Simulation summary

- RhCo3Pt (space group R3m, #160), -0.8% (0001) biaxial strain: GGA-PBEsol lattice constant a 2.591 Å, lattice constant c 31.29 Å, density 13.00 g/cm³, mean distance to the nearest neighbour 2.485 Å, shortest distance from Co to its first shell of neighbours 2.421 Å, longest distance from Co to its first shell of neighbours 2.628 Å